compound, symmetry, method, result
orthorhombic Ni₃Zn, Pmmn, r²SCAN, V_zz(Zn) 0.37 ×10²¹ V/m²; EFG asymmetry parameter η at the Zn site 0.26; abs(C_Q) for Zn 1.09 MHz; frequency of the uppermost Zn NQR line 0.324 MHz
2H-AgCoO₂, -, r2SCAN+U, V_zz(Ag) -16.3 ×10²¹ V/m²; EFG asymmetry parameter η at the Ag site 0.00; V_zz(Co) -0.23 ×10²¹ V/m²; EFG asymmetry parameter η at the Co site 0.00; abs(C_Q) for Co 2.35 MHz; frequency of the uppermost Co NQR line 0.503 MHz